Crystal, System, Functional, Remark, "Adsorption energy, negative when adsorption is favourable [eV]"
"SiHMe3 adsorbed on hydroxylated wurtzite ZnO(0001), with 5.6 bridging OH per nm²", molecularly adsorbed at 0.92 per nm², r2SCAN+rVV10, "not checked against measurements; the slab has an unscreened polarization field; at best metastable, as a reacted form is lower in r2SCAN+rVV10", -0.57
RuCp2 adsorbed on bare β-Si3N4(10-10), molecularly adsorbed at 0.76 per nm², r2SCAN+rVV10, not checked against measurements, -1.94